Measurements on Bi2O3 (P21/c) find a static permittivity of 18.2 (298 K, at 2 MHz). According to r²SCANh, β-Bi₂O₃ has a static dielectric constant κ of 36.6.